According to HSE06 (relaxed in HSE06), one N atom replacing one O atom in a-InGaZnO4 cooled at a rate of 3 K ps⁻¹ (on O site, pre-defect bond distances to Ga/Zn/In = 1.87/2.06/2.12 Å) (remark: a learned potential made the glass; not checked against measurements, and a related check on crystals missed; one site in one model) has an effective electron–electron correlation energy U of -0.28 eV.